First-principles data

CaIr2GaSi (P4/nmm, tetragonal) by r2SCAN meta-GGA => volume 17.2 Å³ per atom